When interstitial H in Ba2AgSi3 (Fddd) is calculated with hybrid DFT (HSE06), the transition level above valence band (+1/0) is 0.16 eV and the transition level below conduction band (+1/0) is 0.01 eV.
When Se vacancy in MgHg2Cd2Se5 (I-4m2) (site 2c at 0 0.5 0.25) is calculated with r²SCAN+rVV10 with HSE06 band edges, the transition level above valence band (+2/0) is 0.56 eV and the transition level below conduction band (+2/0) is 0.41 eV.
When the (103) surface of Na3Ca2BiO6 (Fddd) (ending in O over Na3Ca2BiO4, from the bulk band edges) is calculated with hybrid DFT (HSE06), the electron affinity is 2.65 eV.
When Ag2HgSiSe2S2(100) surface (C2, #5) (a half layer of Ag termination above Se) is calculated with DFT (r2SCAN), the surface energy is 0.27 J/m².
When a random alloy of Mo0.733Mn0.267B (Cmcm, #63) is calculated with DFT (r2SCAN), the mixing energy is 28.6 meV/atom, the interaction parameter is 0.292 eV per shared site, the net spin moment is 0.39 μB/atom, the density is 7.96 g/cm³ and the volume above Vegard's law is 2.4 %.
When the (001) surface plane of barium gold tin sulfide (BaAu2SnS4) (C2221, #20) (a half layer of Ba termination above S) is calculated with r²SCAN+rVV10, the tensile surface stress averaged over directions is 0.2 N/m.
We ran DD-RSH-CAM on a hydrogen interstitial defect in orthorhombic perovskite LaScO3 and found that its transition level above valence band (+1/-1) is 4.86 eV and its transition level below conduction band (+1/-1) is 2.36 eV.
We ran DFT (r2SCAN) on SrCaCuGeSi2(111) surface (Fmmm, #69) (CuSi termination above SrCa) and found that its outer atoms move out from slab middle (Cu) is -0.39 Å and its outer atoms move out from slab middle (Si) is 0.03 Å.
When a random alloy of Ti2AlC0.75N0.25 (P63/mmc, #194) is calculated with DFT (r2SCAN), the energy of formation is -0.93 eV per atom.
When migration of the oxygen vacancy in corundum Al2O3 (2+ charge state) is calculated with CCSD(T) embedded in RPA+ (remark: not checked against measurements), the migration barrier (one hop, over the second shortest distance, 2.62 Å) is 1.96 eV.
When a platinum interstitial defect in wurtzite AlN (P63mc, #186) (in the growth environment that most promotes this defect) is calculated with r²SCAN with HSE06 band edges (remark: further charges may be stable), the formation energy with Fermi level at valence band top (charge -2) is 18.52 eV, the formation energy with Fermi level at valence band top (charge -3) is 24.72 eV and the formation energy with Fermi level at valence band top (charge -4) is 30.50 eV.
When the (001) surface of Bi2O(SO4)2 (P-1) (ending in O over O and O, from the bulk band edges) is calculated with DFT (r2SCAN), the electron affinity is 3.64 eV.
When a nickel-for-zinc substitution in cadmium zinc sulfide (Cd2ZnS3) (Imm2, #44) is calculated with r²SCAN with HSE06 band edges, the unpaired electrons (charge +1) is 3, the unpaired electrons (charge 0) is 2 and the unpaired electrons (charge -1) is 1.
When a copper monovacancy in SrCu2GeSe4 (Ama2, #40) is calculated with DD-RSH-CAM, the transition level above valence band (0/-1) is 0.61 eV and the transition level below conduction band (0/-1) is 1.63 eV.
When a random alloy of Pb0.933Ag0.067Te (Fm-3m, #225) is calculated with r²SCAN+rVV10, the mixing energy is 20.9 meV/atom, the interaction parameter is 0.672 eV per shared site, the net spin moment is 0.00 μB/atom, the density is 8.15 g/cm³ and the volume above Vegard's law is -0.1 %.
When interstitial oxygen in V2O3(SeO4)2 (C2/c, #15) is calculated with hybrid DFT (HSE06), the transition level above valence band (+2/0) is 1.82 eV and the transition level below conduction band (+2/0) is 1.91 eV.